First-principles data

AgInSeTe (R3m), (11-20) surface, 8.9 Å film by PBEsol => ionization potential (IP) 5.1 eV
Re2SeTe3 (P-1, no. 2), sheet, 2 layers by LDA => ionization potential (IP) 4.9 eV
(11-20) Mg2Zn3Se4Te surface (R3m, no. 160), 8.2 Å film by SOGGA => ionization potential (IP) 5.7 eV
AsO2, Se substituting for O (site 1 of 3) in a sheet, 1 in 16 by HSEsol (remark: doubtful) => ionization potential (IP) 8.4 eV
(11-20) Ca2AsI surface (R-3m, no. 166), 10.8 Å film by HSE06 => ionization potential (IP) 4.2 eV
(100) Y2Sc5N7 surface (C2/m, no. 12), 10.2 Å film by r2SCAN => ionization potential (IP) 3.0 eV
Na3Ba3As2Bi, (10-10) film, about 7 Å thick (on the ordered crystal's own axes) by PBEsol => ionization potential (IP) 2.3 eV
Pb2SeTe (Pmmn), (100) surface, 4.4 Å film by r2SCAN => ionization potential (IP) 4.7 eV
(100) Cu2GeSTe2 surface (Imm2, no. 44), 6.2 Å film by r2SCAN+SOC => ionization potential (IP) 5.0 eV
Sr2HgAsSb (Cmc21), (010) surface, 16.7 Å film by PBEsol => ionization potential (IP) 2.7 eV
(010) monoclinic RuP4 surface, 11.6 Å film by r2SCAN+rVV10 => ionization potential (IP) 5.4 eV
InSbS3 (C2/m, no. 12), sheet, 1 layer by TASK => ionization potential (IP) 6.1 eV
Te2As2Se, sheet by r2SCAN-L => ionization potential (IP) 5.0 eV
RaMg2S3 (Immm), (010) surface, 13.0 Å film by HLE16 => ionization potential (IP) 5.7 eV
(11-20) ZnMoN2 surface (P6_3mc, no. 186), 7.2 Å film by r2SCAN+SOC => ionization potential (IP) 4.0 eV
(010) Cs2Li3I5 surface (C2/m, no. 12), 9.3 Å film by r2SCAN+D3(BJ)-ATM => ionization potential (IP) 6.0 eV
(010) CdGePAs surface (Cc, no. 9), 12.4 Å film by HSE06 => ionization potential (IP) 5.6 eV
BaCuBi (I41md), (110) surface, 6.6 Å film by LDA => ionization potential (IP) 3.3 eV
PbCdI4 (C2/m), sheet, 1 layer by SCAN+rVV10 => ionization potential (IP) 6.4 eV
(010) Tl2Cu2HfSe4 surface (C2/m, no. 12), 7.7 Å film by HSE06 => ionization potential (IP) 5.6 eV
(100) AcZnAsO surface (P4/nmm, no. 129), 6.2 Å film by HSEsol => ionization potential (IP) 3.8 eV
InGeTe3 (P-31m, no. 162), sheet, 4 layers by rVV10 => ionization potential (IP) 5.3 eV
(001) scheelite-type BaMoO4 surface, 9.5 Å film by LDA => ionization potential (IP) 6.9 eV
(11-20) KClF6 surface (R-3, no. 148), 7.5 Å film by r2SCAN => ionization potential (IP) 8.5 eV